Compound, Space group, Case, Method, Remark, Result, lab value
Pt3Ni, P6_3/mmc, under 8 GPa pressure, DFT (PBEsol), -, net magnetic moment 0.2 μB/atom, -
MnSb4Se7, C2/m, spins 120° spiral, DFT (LDA), doubtful, energy relative to the parallel start -17.03 meV per Mn atom, -
TiP2O6F2, P-3, -, rev-vdW-DF2, -, volume 13 Å³/atom, -
Mn5Ga2Ge, I-4m2, "biaxial ε∥ = +1%, (001) plane", hybrid DFT (HSE06), not the ground state, density of states within about 0.4 eV of the Fermi level 0.397 states/eV per atom; largest spin moment on one atom 4.457 μB, -
Sr2FeIr4Ge3, P-4m2, -, PET-OMat-S (machine-learned potential), -, volume 19 Å³/atom, -
MnPd5, Amm2, -, DFT (r2SCAN), -, density of states within about 0.4 eV of the Fermi level 1.197 states/eV per atom; largest spin moment on one atom 4.313 μB, -
Sc2VAlO6, R3, -, mBEEF, -, density of states within about 0.2 eV of the Fermi level 0.631 states/eV per atom; spin polarisation near the Fermi level 100 %; largest spin moment on one atom 1.899 μB, -
Co2Ag2Ni, I4mm, -, EAM (force field), -, shear modulus (Hill average) 36.18 GPa; Young's modulus (Hill average) 98.96 GPa; elastic constant C11 178.6 GPa; elastic constant C12 79.80 GPa; elastic constant C13 118.8 GPa; elastic constant C33 130.4 GPa, -
Y3Ru2Al, P4/mmm, -, PBEsol+DMFT, -, largest lasting moment of a d shell in the paramagnet 0.025 μB; largest instantaneous moment of a d shell 1.452 μB; mass enhancement of the quasiparticles 1.060, -
15R-carborundum, R3m, -, DFT (r2SCAN), -, mean electron effective mass 0.35 m_e, electron mass = 1 m_e (15R)
Zn4GaAlO7, P6_3/mmc, -, DFT (r2SCAN), -, computed smallest direct gap 1.658 eV, -
SnPtS4, I4_1md, -, PET-MAD-S 1.6 (machine-learned potential), without LO-TO splitting, highest zone-center phonon frequency 404 cm-1, -